formula & space group & system & functional & remark & result \\
\hline
InSnO3Br & Pmmm & - & DFT (PBE) & doubtful & density of states within about 0.2 eV of the Fermi level 0.123 states/eV per atom \\
barium zirconium germanide BaZrGe$_2$ & Pmn2$_1$ & uniaxial [010] strain of +2% & WC & - & density of states within about 0.2 eV of the Fermi level 0.596 states/eV per atom \\
Ca$_2$SnPBr$_3$ & P4/mmm & - & DFT (PBEsol) & doubtful: the k-mesh, or the interpolation on it, may be too coarse & density of states within about 0.2 eV of the Fermi level 0.112 states/eV per atom \\
hcp Cd & P63/mmc & - & DFT (PBE) & - & lowest optical phonon at the zone centre (negative if imaginary) 31.00 cm⁻¹ \\
SiSn & I$\bar{4}$m2 & - & PET-OMAD-S (machine-learned potential) & - & formation energy 0.3 eV/atom \\
GeTi3O8 & C2 & - & PET-OMat-S (machine-learned potential) & - & volume 24 Å³/atom \\
lead tin titanium sulfide Pb$_2$SnTiS$_6$ & Pm & - & DFT-LDA & doubtful: it includes the strain energy of another functional's geometry & formation energy -0.7 eV/atom \\
intermetallic In$_{10}$GaPb & C2 & - & DFT (PBE) & - & formation energy 0.0 eV/atom \\
CoP$_3$ skutterudite & - & - & DFT (r2SCAN) & doubtful & density of states within about 0.4 eV of the Fermi level 0.036 states/eV per atom \\
BiSb$_3$S$_6$ & - & two-dimensional crystal, uniaxial strain ε$_{yy}$ = +0.5%, y in-plane and ⊥ shortest lattice vector & DFT (PBE) & - & transverse strain in the plane -0.018 % \\
Au3Sn & Fm-3m & - & DFT-LDA & - & density of states within about 0.2 eV of the Fermi level 0.196 states/eV per atom; mean Fermi velocity 11.65 10⁵ m/s \\
zinc cadmium selenide ZnCdSe$_2$ & P3m1 & +3.6% (0001) biaxial strain & DFT (PBE) & - & hole mass (harmonic mean over directions) 0.194 m_e; energy relative to the unstrained cell 17.55 meV/atom; mean in-plane stress, positive in tension 2.891 GPa \\
Al$_5$BP$_6$ & P3m1 & - & LAK & - & formation energy -0.6 eV/atom \\
indium gallium scandium nitride InGaSc$_2$N$_4$ & P$\bar{4}$2m & - & PBE+D2 & - & calculated band gap 1.5 eV \\
strontium aluminum tantalum oxide Sr$_2$AlTaO$_6$ & P4/mmm & 2 GPa & DFT (PBEsol) & - & calculated band gap 1.0 eV \\
Ga$_3$AlAs$_3$Sb & Cm & uniaxial [001] strain of -0.8% & GFN1-xTB (tight binding) & - & energy relative to the unstrained cell 0.366 meV/atom; uniaxial stress, positive in tension -0.589 GPa \\
Pt2Ni2GeSi & P-6m2 & - & PET-OMat-S (machine-learned potential) & - & volume 13 Å³/atom \\
barium aluminum tantalum oxide Ba$_2$AlTaO$_6$ & P4/mmm & - & DFT (PBE) & - & density 7.245 g/cm³; mean distance to the nearest neighbour 2.152 Å; lattice constant a 4.040 Å; lattice constant c 8.126 Å; mean distance from the Ba site to its 17 nearest neighbours 3.036 Å \\
Sr2ZrTiO6 & I4/m & +1.5% biaxial strain in the (001) plane, other dimensions held & rigid-ion Morse (force field) & - & energy relative to the unstrained cell 6.249 meV/atom; mean in-plane stress, positive in tension 4.913 GPa \\
titanium tungsten oxide TiWO$_4$ & I$\bar{4}$m2 & - & rev-vdW-DF2 & - & formation energy -2.6 eV/atom \\
CoAg2 & Fm-3m & - & EAM (force field) & - & lowest optical phonon at the zone centre (negative if imaginary) 137.9 cm⁻¹ \\
Cd4SeTe3 & Pmm2 & - & DFT (PBEsol) & - & calculated smallest direct gap 0.470 eV \\
intermetallic Ni$_7$Ru & Fm$\bar{3}$m & - & DFT (PBEsol) & - & density 9.822 g/cm³; mean distance to the nearest neighbour 2.483 Å; lattice constant a 7.022 Å; mean distance from the Ru site to its 12 nearest neighbours 2.483 Å \\
KAsSiO & R3m & - & DFT (PBEsol) & - & mean electron effective mass 0.33 m_e \\